Calculated properties

[r2SCAN ΔSCF] monoclinic hafnium(IV) oxide, nearest-neighbor Y_Hf–F_O pair, charge 0, on the O site with 3 Hf at 2.04 to 2.14 Å, atom: Hf with 6 O at 2.04 to 2.22 Å and 1 F at 2.11 Å, 2.1 Å from the defect (remark: such values missed their lab check, which had only other elements; the frozen core may make Hf's shifts 10 to 20% too large): change in hafnium 4f binding energy from its perfect-crystal value = 0.28 eV, initial-state contribution to the Hf 4f core-level shift relative to the perfect crystal = 0.25 eV, screening contribution to the Hf 4f binding-energy shift with respect to the pristine crystal = 0.03 eV
[r2SCAN ΔSCF] hexagonal germanium(IV) oxide, nearest-neighbor Si_Ge–Hf_Ge pair, charge 0, atom: Hf with 4 O at 1.94 Å, part of the defect (remark: such values missed their lab check, which had only other elements; the frozen core may make Hf's shifts 10 to 20% too large): ΔE_B(Hf 4f) relative to Hf_Ge (q = 0) = 0.06 eV, Hf 4f BE shift due to initial-state effects, relative to the Hf-on-Ge defect at q = 0 = 0.02 eV, final-state component of the Hf 4f CLS (vs. Hf_Ge with q = 0) = 0.04 eV
[HSE06 ΔSCF] a-HfO2/a-In3GaZn2O8 stack, Hf atom (bonded to 7 O at 2.05 to 2.52 Å; 4.7 Å from the defect's centre; 0.7 Å into the amorphous HfO2 from the interface) at an O vacancy with added H (charge +3; 1.1 Å into the amorphous In3GaZn2O8 from the interface) in a stack (remark: atoms' shifts narrowly missed their lab check; one small model of the interface; includes a wider rearrangement of the stack; atoms move off their sites; the passivant doesn't stay bonded at the defect; the frozen core made Hf's shifts 21% too large in test molecules): defect-induced shift in the Hf 4f binding energy of the same atom = 0.65 eV
[r2SCAN ΔSCF] hexagonal lanthanum sesquioxide, nearest-neighbor Zr_La–Hf_La pair, charge +2, on the O site with 4 La at 2.37 to 2.45 Å, atom: Hf with 6 O at 2.11 to 2.16 Å, part of the defect (remark: such values missed their lab check, which had only other elements; the frozen core may make Hf's shifts 10 to 20% too large): ΔE_B(Hf 4f) relative to Hf_La (q = +1) = 0.12 eV, Hf 4f BE shift due to initial-state effects, relative to the Hf-on-La defect at q = +1 = 0.11 eV, final-state component of the Hf 4f CLS (vs. Hf_La with q = +1) = 0.01 eV